Computed values

Crystal, System, Functional, Specific surface energy [J m-2]
zinc-blende aluminum antimonide, "(1 1 0)-oriented surface, 8.7 Å film", PBEsol, 0.63